Simulation summary

- Sn7C (P-43m): vdW-DF-cx V/N 30 Å3/atom